DFT results

TiNiPt2AlGa [Amm2] was studied in optPBE-vdW (remark: doubtful: it includes the strain energy of another functional's geometry), where its energy relative to the Pmm2 order with 0% unlike pairs equals 5.683 meV/atom.